Computed values

formula & symmetry & case & functional & remark & net spin magnetization summed over all La sites [electrons] & net spin magnetization summed over all O sites [electrons] & net spin magnetization summed over all Si sites [electrons] \\
\hline
hexagonal La$_{2}$O$_{3}$ & #164 & Si-vacancy pair (Si$_\text{La}$–V$_\text{La}$), q = -1, S = 1/2, approximately C1 symmetry & r2SCAN on HSE06 geometries & this charge is never the stable one & -0.02 & 1.02 & 0.00 \\